DFT results

Within optB88-vdW//rev-vdW-DF2, O$_2$ on C$_2$H$_5$-precovered Ru(10$\bar{1}$5) (5.9 C$_2$H$_5$/nm²) (1.35 nm² surface supercell) (remark: the same calculation in rev-vdW-DF2 missed its lab check on clean surfaces; it may split as it lands; an adsorbed state may be short-lived; the layer has a lower arrangement that the search missed; the search may have missed a lower arrangement of the layer) is found to have a change in adsorption energy from the clean surface (positive if weaker) of 0.75 eV.
Within RPBE//rev-vdW-DF2, MoOCl$_4$ on Mo(110) with 8.0 preadsorbed Cl atoms per nm² (1.12 nm² surface supercell) (remark: the same calculation in rev-vdW-DF2 missed its lab check on clean surfaces; the layer rearranges into a higher form than its reference, and a lower one may exist; an adsorbed state may be short-lived; it may split as it lands; it binds differently on the clean surface) is found to have a change in adsorption energy from the clean surface (positive if weaker) of 4.71 eV.